strontium zirconium oxide Sr6ZrO8 [Fm-3m], N substituting for O, Wyckoff position 24e at (0.21, 0, 0) | r2SCAN with HSE06 band edges (remark: further charges may be stable) | spectral width of the emission at T = 300 K (e⁻ capture, initial q = 0) 0.63 eV
In6IrO12 [R-3], O migration by the vacancy mechanism, charge: -2, path: the easiest that leads in all three directions | r2SCAN on a learned potential's paths | migration energy for three-dimensional diffusion 1.26 eV
AgMnO8P2(001) surface [C2/m], terminated by a half layer of Ag over O | r2SCAN | depth of empty surface states below the conduction band minimum 0.11 eV | isotropic part of the surface stress tensor (positive for tension) -0.4 N/m
C-type scandium oxide, Mg substituting for Sc adjacent to F substituting for O | PBE0 (remark: a level of F_O–Mg_Sc(-2) may be missing) | metastable charge-state transition level (-2/-1) referenced to the VBM 6.00 eV
MnF4 [I41/a], (101) surface, ending in 2 F (out of 3 F) over F, F (out of 3 F) and Mn | r2SCAN+U | outward displacement of the outermost F atoms relative to the slab centre 0.04 Å
C40 CrSi2 [P6222], Cr vacancy | r2SCAN with HSE06 band edges | zero-phonon line energy E_ZPL for capture of a hole by the defect with charge -3 0.84 eV | Franck-Condon shift dFC for capture of a hole by a center of charge -3 0.06 eV | free-to-bound emission peak (radiative hole capture, initial q = -3) 0.78 eV | spectral width of the emission at T = 300 K (h⁺ capture, initial q = -3) 0.13 eV
4H-silicon carbide, Ti in an interstitial position | HSE06 | spectral width of the emission at T = 300 K (h⁺ capture, initial q = +1) 0.42 eV
CoFeO5P(100) surface [Pnma], terminated by O over Fe | r2SCAN+U | position of filled surface states above the valence band edge 0.75 eV | depth of empty surface states below the conduction band minimum 0.49 eV | isotropic part of the surface stress tensor (positive for tension) 0.3 N/m